At the r2SCAN level, LiMnSb (P4/nmm) (remark: not the ground state) shows a net magnetic moment of 1.6 μB per atom.
At the LDA level, Na2CaSbH (P4/mmm, tetragonal) shows a formation energy of -0.7 eV per atom.